[WC] TaZrCN in P3m1: N(E) within ~0.2 eV of EF = 0.714 states/eV per atom, Fermi velocity averaged over the Fermi surface = 2.966 10⁵ m/s